Compound; Symmetry; Case; Functional; Largest atomic spin magnetic moment [μ_B]
(010) Li2VO3 surface; Cc, No. 9; 4.2 Å slab; PBE+U; 0.968